crystal; case; theory; result
α-cristobalite SiO2(101) with 4.9 single silanols per nm²; recoil ejection of O from the surface, individual trajectory of oxygen recoiling perpendicularly outward from 1.50 Å below the slab's highest atom, initial kinetic energy 12.07 eV, 2 O–Si bonds to the surface, 0 K, 1.63 nm² cell; r²SCAN molecular dynamics; "rise of the O (at 4.57 fs) 0.54 Å; rise of the O (at 9.87 fs) 1.07 Å; rise of the O (at 15.67 fs) 1.50 Å; rise of the O (at 26.07 fs) 2.05 Å; rise of the O (at 38.07 fs) 2.54 Å; rise of the O (at 53.07 fs) 3.00 Å"
initially bare TiN(100), then modified (N replaced by 2 O: 8.4 per nm²); recoil ejection of O from the surface, outermost O atom with 2 O-Ti bonds to the surface, 11.01 eV recoil along the outward surface normal, 0.71 nm² cell, 0 K, single trajectory; r²SCAN molecular dynamics; rise of the O (at 57.23 fs) 3.53 Å